{"formula": "homogeneous gas reaction RuH₂(PF₃)₄ + Cl → RuH(PF₃)₄ + HCl (abstraction by Cl)", "xc": "ωB97X-D3(BJ)", "partial atomic charge (Hirshfeld) on Ru in product 1 [e]": -0.03, "interatomic distance R(Cl-H) of the newly created bond in the second product [Å]": 1.28, "Mayer bond order of the second product's new chlorine–hydrogen bond": 0.99, "Hirshfeld partial charge q(Cl) in the second product [e]": -0.13}
{"formula": "amorphous Ga-Zn oxide (Ga:Zn = 1:5)", "case": "Zn atom (bonded to 4 O; 3.48 Å from the defect) at an O vacancy (charge +2; the missing O was bonded to 1 Ga and 2 Zn; nearest metals Zn at 2.2 Å, Zn at 2.3 Å, Ga at 2.7 Å, Ga at 3.1 Å and Zn at 3.3 Å)", "xc": "r²SCAN", "remark": "not checked against measurements; a learned potential made the glass; includes a lasting rearrangement of the glass; without the cell's charged background, about 0.2 eV higher per unit of positive charge; with the core hole its sign may differ", "Zn 1s binding energy shift without final-state effects, relative to the Zn average in the defect-free film [eV]": 0.03, "initial-state Zn 1s core-level shift (CLS) from the same atom's binding energy in the pristine structure [eV]": -0.06}
{"formula": "Nb at the coincidence interface of Ru(0001) with bcc Ta(110)", "case": "one solute atom per 0.76 nm², matched at 6:5 surface cells, rotated by 19.5°, Ta strained by 0.2% and -1.8%", "xc": "RPBE", "remark": "not checked against measurements; an idealized interface, with no sites tried inside the Ta", "segregation energy at the most stable site, relative to a substitutional site in bulk Ru (negative = favorable segregation) [eV]": -0.17}
{"formula": "(101) surface of α-cristobalite SiO₂ with 4.9 Q³ silanols/nm²", "case": "band of the symmetric C-H stretch of CH3 bonded to N (6 modes per cell) at the reacting site after the step Zn-O-H* + Hf(NMe2)4 → Zn-O-Hf(NMe2)3* + HNMe2 (earlier: ZnMe2 binds at O-H and loses Me as CH4, then H2O replaces the grafted group's Me with OH, releasing CH4), 1.6 nm² per periodic cell", "xc": "GGA-PBEsol", "remark": "such values missed their lab check in r2SCAN+rVV10; the product may have lower forms", "intensity-weighted mean harmonic frequency [cm-1]": 2874}
{"formula": "a-InZnO (In:Zn = 2:1)", "case": "O atom (of a hydroxyl; neighbours In at 2.18 Å (which has 5 O), In at 2.30 Å (6 O), In at 2.63 Å (6 O); H at 0.978 Å; 0.98 Å from the defect) at interstitial H (charge +1; as a hydroxyl; nearest metals Zn at 2.7 Å, In at 2.7 Å, In at 2.9 Å, Zn at 3.0 Å and In at 3.2 Å), spectral broadening 1 eV, measured ZnO peak used as the energy calibration standard", "xc": "r2SCAN with half a core hole", "remark": "such values missed their lab check; a learned potential made the glass", "O K-edge onset energy (σ = 0.25 Mb) [eV]": 533.16, "center of gravity of the O K-edge absorption from 528 to 548 eV [eV]": 539.37, "energy of the 1st of 2 peaks in the oxygen K-edge X-ray absorption spectrum [eV]": 534.7, "O K-edge absorption peak energy (2nd of 2 peaks) [eV]": 539.3}
{"formula": "ScAl", "sg": "Pm-3m", "case": "Co on Sc's site", "xc": "PBEsol on r2SCAN geometries", "remark": "not checked against measurements; may not be converged with the cell's size", "defect formation energy of dissolved Co, chemical potentials fixed by bulk Co and bulk Sc [eV]": 0.87}
{"formula": "fluorinated wurtzite ZnO(10-10), with 11.9 F per nm²", "case": "ligand transfer F* + HI → I* + HF, which hands I to a top Zn atom (originally bonded to 4 F and 1 O), 1.34 nm² cell", "xc": "ωB97M-V//r2SCAN+rVV10", "remark": "not checked against measurements; the surface is metastable, as it has a lower form", "energy of the most strongly bound state found relative to the separated reactants [eV]": -1.46, "ΔE (most strongly bound state found → separated products) [eV]": 0.59}
{"formula": "wet-etch step in which aqueous H₃O⁺ breaks the Si-Br bond of Si(SiH₃)₃-Br (a model cluster for silicon previously etched with a halogen) by acid hydrolysis", "case": "no additional explicit H2O molecules, 1 mol/L etchant, direct route without an adduct", "xc": "LC-ωPBE-D3(BJ)/SMD//B3LYP-D4", "remark": "this method missed its lab check; with so few waters the separated reactants lie too high, so the etchant seems too reactive", "complexation free energy at 25 °C (reactant complex minus separated reactants) [kJ/mol]": 27.0, "G(TS) − G(separated reactants) at 25 °C for forming Si-O, breaking Si-Br and transferring H [kJ/mol]": 207.3, "Gibbs energy ΔG of the post-reactive complex relative to the reactants at infinite separation (25 °C) [kJ/mol]": 70.2}
{"formula": "amorphous 1:4:1 indium-gallium-zinc oxide", "case": "O atom (bonded to 2 Ga and 1 Zn; 3.74 Å from the defect) at interstitial H (charge -1; as a hydroxyl; nearest metals Ga at 2.4 Å, Zn at 2.5 Å, Ga at 2.8 Å, In at 2.8 Å and Zn at 3.0 Å)", "xc": "HSE06 on r2SCAN geometries", "remark": "such values missed their lab check; a learned potential made the glass; metals trap two of the electrons, and in HSE06 such forms are almost never as stable as charge +1", "NQCC C_Q for ¹⁷O [MHz]": 4.57}
{"formula": "near-interface Si_C centre for SiO₂ on the polar faces of 4H-SiC, interface model 3", "case": "in 4H-SiC at a depth of 0.7 Å from its Si-face (0001) interface with SiO₂ (no. 1), 4 Si in the site's first shell", "xc": "HISS", "remark": "one site in one model; shallow levels aren't counted", "thermodynamically stable charge state with E_F at the 4H-SiC valence band maximum [e]": 2, "stable charge q for a Fermi energy at the 4H-SiC conduction-band edge [e]": 0.00}
{"formula": "wurtzite GaN with Be on 25% of the cation sites and Ge on 25% of the cation sites", "case": "stress-free, one quasi-random Ga24Be12Ge12N48 cell, uniform polarization reversal through the layered hexagonal structure", "xc": "HSE06 on r2SCAN+rVV10 geometries", "remark": "not checked against measurements", "polarization switching barrier [meV per formula unit]": 461.0}
{"formula": "HfZrO4", "sg": "P21", "case": "interstitial Co, an ordered alloy, in the growth that favours it most, with chemical potentials relative to the elements of 0 eV for Co", "xc": "r2SCAN with HSE06 band edges", "remark": "a lower state may be missing; not checked against measurements", "defect formation energy at the valence band maximum (q = +3) [eV]": -4.59, "defect formation energy at the valence band maximum (q = +2) [eV]": -2.70, "defect formation energy at the valence band maximum (q = +1) [eV]": -0.05, "defect formation energy at the valence band maximum (q = 0) [eV]": 3.87, "defect formation energy at the valence band maximum (q = -1) [eV]": 8.52, "defect formation energy at the valence band maximum (q = -2) [eV]": 13.56}
{"formula": "cubic iridium", "sg": "Fm-3m, cubic", "case": "[001]-oriented step edge on the (110) face, Ir atom coordinated by 7 atoms within 3.25 Å, non-reconstructed (320) vicinal with single-height steps separating terraces of width 6.8 Å", "xc": "GGA-PBEsol", "displacement u_⊥ from the bulk lattice site (normal to the vicinal plane, positive outwards) [Å]": -0.15, "mean bond-length relaxation (d − d_bulk)/d_bulk [%]": -2.8, "occupied d-band center relative to the Fermi level [eV]": -3.02}
{"formula": "amorphous 1:3:2 indium-gallium-zinc oxide", "case": "O atom (bonded to 3 Ga and 1 Zn at 1.90 to 2.15 Å), no defects, quench #8", "xc": "HSE06 on r2SCAN geometries", "remark": "such values missed their lab check; a learned potential made the glass", "NQCC C_Q for ¹⁷O [MHz]": 2.96}
{"formula": "rock salt Al0.67Sc0.33N with As on 4.17% of the anion sites", "case": "stress-free, one quasi-random Al32Sc16N46As2 cell", "xc": "r2SCAN+rVV10", "remark": "not checked against measurements", "lattice parameter a [Å]": 4.287}
{"formula": "amorphous InGaZnO₄ surface model (OH coverage = 6.9 nm⁻²)", "case": "band of the O-H stretch of hydrogen-bonded OH bonded to two Zn (one mode per cell) at the reacting site after the step O-SiH3* + H2O → O-SiH2(OH)* + H2 (earlier: SiH3(NiPr2) binds at O-H and loses NiPr2 as HNiPr2), 1.2 nm² per periodic cell", "xc": "r2SCAN+rVV10", "remark": "one small patch, and a learned potential made the glass; the product may have lower forms", "mean bond distance of the stretching bonds [Å]": 0.970, "Cartesian IFC between the bonded atoms in the bond direction [eV/Å²]": 45.9, "H···O hydrogen bond distance [Å]": 2.05}
{"formula": "cubic aluminum nitride", "sg": "F-43m, cubic", "case": "under [100] uniaxial tensile stress", "xc": "r²SCAN", "lowest normal-mode frequency of a small supercell at tensile strain ε = 15% (centre-of-mass translations omitted, negative for an unstable mode) [THz]": 5.61, "lowest normal-mode frequency of a small supercell at tensile strain ε = 20% (centre-of-mass translations omitted, negative for an unstable mode) [THz]": 5.07}
{"formula": "hydroxylated monoclinic HfO2(001), with 7.6 bridging OH per nm², then modified (OH replaced by Cl: 0.9 per nm²)", "case": "recoil ejection of Cl from the surface, primary knock-on atom Cl in the topmost position, 2 Cl–Hf bonds to the slab, directed along the normal toward vacuum, 1.06 nm² cell, 0 K", "xc": "RPBE on r2SCAN geometries", "remark": "not checked against measurements", "unrelaxed binding energy of Cl (cost of removal as a neutral atom, all atoms fixed) [eV]": 4.77}
{"formula": "orthorhombic InPd₂", "sg": "Pnma, orthorhombic", "xc": "r²SCAN", "remark": "not checked against measurements", "square of the intraband plasma energy along the a axis [eV²]": 13.5, "b-axis Drude plasma energy squared [eV²]": 28.7, "cc component of the squared intraband plasma frequency, (ħω_p,cc)² [eV²]": 41.4}
{"formula": "a-InZnO (In:Zn = 1:3)", "case": "O atom (bonded to 1 In and 3 Zn at 1.97 to 2.17 Å), no defects, quench #7", "xc": "r²SCAN", "remark": "such values missed their lab check; a learned potential made the glass", "NQCC C_Q for ¹⁷O [MHz]": -3.79, "asymmetry parameter of the nuclear quadrupole interaction": 0.53}
{"formula": "hexagonal vanadium aluminum carbide", "sg": "P6₃/mmc, hexagonal", "case": "Li diffusion via vacancies, on the Al sublattice, in a pair with one Al vacancy", "xc": "PBEsol on r2SCAN geometries", "remark": "the same calculation in r2SCAN missed its lab check", "Q at fixed vacancy concentration [eV]": 0.96}
{"formula": "short-circuited TaN(111)/Pca2_1-Hf₀.₅Zr₀.₅O₂(001)/TaN(111) heterostructure with each electrode terminated by its Ta plane", "case": "8 cation planes thick, ordered alloy, rock-salt TaN strained to fit the film, abrupt single-domain model, polarization counted from cubic fluorite, with 1/2 O added and 1/2 H added for each outermost cation at its top interface, polarized toward the top interface", "xc": "RPBE on r2SCAN+rVV10 geometries", "remark": "the same calculation in HSE06 missed its lab check; an electrode reconstructed", "n-type Schottky barrier with polarisation pointing away from the interface [eV]": 0.86, "n-type SBH (polarization into the interface) [eV]": 1.18, "E_F − E_V at the interface that the polarisation points away from [eV]": 3.29, "hole injection barrier at the electrode to which the polarization points [eV]": 2.97}
{"formula": "aqueous cleavage of the Sn-O bond of Sn(CH3)(OH)2-OSn(OH)2CH3 (a cluster model of a tin-oxo resist) by HO2⁻ (keeping its O-O bond)", "case": "3 additional explicit water molecules, 1 M etchant, alternative to the lowest pathway found, incoming group binds to the metal first", "xc": "PBE0-D3(BJ)/SMD//B3LYP-D4", "remark": "this method missed its lab check; the metal has fewer neighbors than in many solids, so may react far more easily than its film; the metal may hold too few waters; ωB97M-V's barriers on metals are below measured ones; forms with a further bridge, which can be much lower, were left out", "Gibbs free energy barrier at 25 °C (largest rise from the reactants or any preceding minimum) [kJ/mol]": 33.9}
{"formula": "N_O centre near the interface of Al₂O₃-capped GaN(0001)", "case": "interface 2 between GaN (N face, (000-1)) and amorphous Al₂O₃, 1.1 Å into the Al₂O₃, 3 Al nearest neighbours", "xc": "r²SCAN", "remark": "one site in one model; shallow levels aren't counted", "stable charge state q at E_F = E_V (GaN) [e]": 0.00, "stable defect charge state at E_F = E_C of GaN [e]": -1}
{"formula": "gaseous IF4", "case": "name: iodine tetrafluoride", "xc": "binary-encounter-Bethe (BEB) theory on G0W0 levels//ωB97X-D3(BJ)", "remark": "not checked against measurements", "electron kinetic energy at the ionisation cross-section peak (E_peak) [eV]": 106}
{"formula": "IrO2", "sg": "P42/mnm", "case": "interstitial Ta", "xc": "r²SCAN", "remark": "not checked against measurements", "solution energy of Ta relative to bulk Ta [eV]": -0.24}
{"formula": "Nb(CH₃)₃Cl₂ + OH → Nb(CH₂)(CH₃)₂Cl₂ + H₂O (abstraction, gas phase)", "xc": "ωB97X-D3(BJ)", "doublet TS entropy relative to isolated reactants (T = 298 K, p = 1 bar) [J/(mol K)]": -124.7, "change in zero-point energy on going from the free reactants to the doublet transition state [kJ/mol]": -4.0}
{"formula": "hexagonal wurtzite ZnO(0001) slab between the V-terminated (111) surfaces of two VN electrodes shorted together", "case": "slab spanning 8 cation planes, NaCl-structure VN constrained to the film's in-plane lattice, one domain", "xc": "LDA on r2SCAN+rVV10 geometries", "remark": "the same calculation in HSE06 missed its lab check; an electrode reconstructed; an interface reacted; carriers spilled into the film in r2SCAN+rVV10, so barriers and fields reflect a pinned band edge, not the interface", "n-type Schottky barrier with polarisation pointing away from the interface [eV]": -1.08, "n-type SBH (polarization into the interface) [eV]": -0.13, "E_F − E_V at the interface that the polarisation points away from [eV]": 1.83, "hole injection barrier at the electrode to which the polarization points [eV]": 0.88}
{"formula": "gaseous P(NMe2)", "case": "name: (dimethylamido)phosphorus", "xc": "G0W0@ωB97X-D3(BJ)//ωB97X-D3(BJ)", "binding energy of occupied level 7, counted from the highest, with levels of like energy grouped [eV]": 16.0, "binding energy of occupied level 8, counted from the highest, with levels of like energy grouped [eV]": 16.3, "binding energy of occupied level 9, counted from the highest, with levels of like energy grouped [eV]": 18.2}
{"formula": "atomic Cl adsorbed on Si-terminated CoSi2(111) precovered with 3.4 acac per nm²", "case": "1.49 nm² cell, acac: acetylacetonate", "xc": "rev-vdW-DF2", "remark": "the surface itself rearranges; the layer has a lower arrangement that the search missed", "net Bader charge of the adsorbate [e]": -0.76, "adsorption-induced work function shift Δφ [eV]": -0.12, "highest adsorbate normal-mode frequency (harmonic approximation) [cm-1]": 238}
{"formula": "baddeleyite (zirconium oxide)", "case": "Ge–Ca defect pair (Ge_Zr–Ca_Zr), charge -2, atom: O with 1 Ge at 1.82 Å, 1 Zr at 2.10 Å and 1 Ca at 2.34 Å, 1.8 Å from the defect", "xc": "r2SCAN ΔSCF", "remark": "such values missed their lab check", "ΔE_B(O 1s) relative to the same site in the perfect lattice [eV]": -0.53, "O 1s XPS chemical shift vs. the mean of all oxygen sites in the defect-free crystal [eV]": -0.76, "O 1s BE shift due to initial-state effects, relative to the same lattice site in the pristine bulk [eV]": -0.65, "ΔE_B(O 1s) due to final-state effects (vs. the same site in the pristine host) [eV]": 0.12}
{"formula": "layered hexagonal (held flat) AlN with Mg on 16.7% of the cation sites and Hf on 16.7% of the cation sites", "case": "clamped to the wurtzite phase's (0001) plane at -1% biaxial strain, one quasi-random Al32Mg8Hf8N48 cell", "xc": "GGA-PBEsol", "remark": "not checked against measurements", "lattice parameter a [Å]": 3.211, "c-axis length [Å]": 4.551}